DFT results

| formula | case | method | remark | C_Q(¹⁷O) [MHz] |
|---|---|---|---|---|
| amorphous InGaZnO4 (cooled at 270 K/ps) | O atom (bonded to 1 In, 1 Ga and 1 Zn; 3.43 Å from the defect) at an O vacancy holding one H (charge +1; as H on metal; the missing O was bonded to 1 In, 1 Ga and 2 Zn; nearest metals Ga at 1.9 Å, Zn at 2.0 Å, In at 2.1 Å, Zn at 2.6 Å and Ga at 3.5 Å) | HSE06 on r²SCAN geometries | such values missed their lab check; a learned potential made the glass | 5.79 |